{"compound": "chalcopyrite InGaP₂", "space_group": "I4̄2d", "method": "r2SCAN+rVV10, for its lowest face", "surface energy [J/m²]": 0.93, "ionisation energy of the face [eV]": 5.49}
{"compound": "Hf₅BN₃", "space_group": "P3m1", "method": "r2SCAN, for its lowest face", "surface energy [J/m²]": 1.72, "work function [eV]": 3.50}
{"compound": "Al₂₃O₇", "space_group": "P3m1", "method": "r2SCAN+rVV10, for its lowest face", "surface energy [J/m²]": 0.39, "work function [eV]": 4.56}
{"compound": "KTi₉Ta₃C₈O₆", "space_group": "P31m", "method": "r2SCAN, for its lowest face", "surface energy [J/m²]": 0.35, "work function [eV]": 1.57}